1. the gas-phase dissociative electron attachment e⁻ + InMe2F → InMeF⁻ + CH3: r²SCAN-D4//ωB97X-D3(BJ) (remark: not checked against measurements) reaction threshold energy from thermochemistry at 0 K 0.58 eV
2. the gas-phase dissociative ionization e⁻ + BMeF2 → BF2 + CH3⁺ + 2 e⁻: B2GP-PLYP-D3(BJ)//ωB97X-D3(BJ) (remark: not checked against measurements) reaction threshold energy from thermochemistry at 0 K 14.36 eV
3. gas-phase dissociative ionization e⁻ + SnMeEt → SnEt + CH3⁺ + 2 e⁻: CCSD(T)//ωB97X-D3(BJ) (remark: not checked against measurements) reaction threshold energy from thermochemistry at 0 K 12.18 eV
4. gas-phase dissociative ionization e⁻ + InH(NEt2) → In(NEt2)⁺ + H + 2 e⁻: r²SCAN-D4//ωB97X-D3(BJ) (remark: not checked against measurements) reaction threshold energy from thermochemistry at 0 K 7.79 eV
5. electron-induced dipolar dissociation of gaseous TiClBr₃ into Br⁻ and TiClBr₂⁺: r²SCAN-D4//ωB97X-D3(BJ) (remark: not checked against measurements) reaction threshold energy from thermochemistry at 0 K 8.66 eV
6. the gas-phase dissociative electron attachment e⁻ + SeMe(NCO) → Se(NCO) + CH3⁻: CCSD(T)//ωB97X-D3(BJ) (remark: not checked against measurements) reaction threshold energy from thermochemistry at 0 K 2.55 eV
7. the gas-phase dissociative electron attachment e⁻ + SnCl4(PMe3) → SnCl3(PMe3) + Cl⁻: PBE0-D3(BJ)//ωB97X-D3(BJ) (remark: not checked against measurements) reaction threshold energy from thermochemistry at 0 K -0.23 eV
8. gas-phase dissociative ionization e⁻ + TiCl3(OMe) → TiCl3 + OCH3⁺ (rearranged) + 2 e⁻: B2GP-PLYP-D3(BJ)//ωB97X-D3(BJ) (remark: not checked against measurements) reaction threshold energy from thermochemistry at 0 K 11.46 eV